DFT results

| Compound | Space group | Method | Density of states within about 0.4 eV of the Fermi level [states/eV per atom] |
|---|---|---|---|
| LaRhGe₃ | I4mm | r2SCAN | 0.317 |